Computed values

The reaction GeH3SiH3(g) + H* → SiH3* + GeH4(g) (exchange with a surface group; the molecule's Si atom gives one of its own H atoms to the leaving group, and takes the surface's) at a surface Si atom on H-covered Si(110) (1.25 nm² cell) was studied in HSE06-D3(BJ)//r2SCAN+rVV10 with a ωB97M-V cluster correction (remark: not checked against measurements), where its energy barrier relative to the adsorbed reactants equals 2.01 eV, its ΔE‡ relative to separated reactants equals 1.69 eV, its ΔE‡_rev (adsorbed products → TS) equals 2.00 eV and its overall barrier E$_b$ (biggest climb from any state to a downstream state, up to and including desorption) equals 2.01 eV. Within HSE06-D3(BJ)//r2SCAN+rVV10, the reaction O-H* + GeCl4 → O-GeCl3* + HCl (first ligand exchange) on α-cristobalite SiO2(101) with 4.9 single silanols per nm² (1.63 nm² cell) (remark: r2SCAN+rVV10 missed its lab check on barriers; a higher saddle may lie on the way) is found to have an energy barrier relative to the adsorbed reactants of 0.82 eV, a ΔE‡ relative to separated reactants of 0.31 eV, a ΔE‡_rev (adsorbed products → TS) of 0.83 eV and an overall barrier E$_b$ (biggest climb from any state to a downstream state, up to and including desorption) of 0.82 eV. The reaction Si-H* + PCl3 → Si-Cl* + PHCl2 on Si0.5Ge0.5(100)-(2×1), with one H on each dimer atom (1.22 nm² cell) was studied in rev-vdW-DF2//r2SCAN+rVV10 (remark: r2SCAN+rVV10 missed its lab check on barriers; one random arrangement of the alloy; the saddle covers only part of the step), where its activation energy from the adsorbed state equals 1.17 eV and its apparent barrier (transition state vs. separated reactants) equals 0.84 eV. The reaction AsH3(g) → AsH2* + H* (dissociative adsorption) at the two atoms of one dimer (bare Ge and bare Ge) on clean Si$_{0.75}$Ge$_{0.25}$(001)-(2×1) with a$_{in}$-plane = a_Si (ε = −1.0%) (2.36 nm² slab cell) was studied in RPBE//r2SCAN+rVV10 (remark: r2SCAN+rVV10 missed its lab check on barriers; one random arrangement of the alloy; the adsorbed state is at another site), where its activation barrier relative to the adsorbed state equals 0.86 eV. Within optB88-vdW//r2SCAN+rVV10, the reaction NH2* + imidazole → N2C3H3* + NH3 on amorphous Si$_3$N$_4$ with surface densities of 4.3 NH$_2$ and 4.3 NH per nm² (lateral cell area: 1.16 nm²) (remark: r2SCAN+rVV10 missed its lab check on barriers; its edge-sharing tetrahedra may be unusually reactive; one patch of a glass that a learned potential made; other bonds change too; the slab has a lower form) is found to have an activation energy from the adsorbed state of 1.63 eV and an apparent barrier (transition state vs. separated reactants) of 0.63 eV. The reaction O-H* + Hf(MeCp)2Me(OMe) → O-Hf(MeCp)2Me* + MeOH (Hf(MeCp)2Me(OMe) = methoxo(methyl)bis(methylcyclopentadienyl)hafnium) on amorphous HfO2 with 6.7 OH per nm² (1.19 nm² cell) was studied in optB88-vdW//r2SCAN+rVV10 (remark: r2SCAN+rVV10 missed its lab check on barriers; a lower path may exist; one patch of a glass that a learned potential made), where its activation energy from the adsorbed state equals 0.94 eV and its apparent barrier (transition state vs. separated reactants) equals -0.77 eV.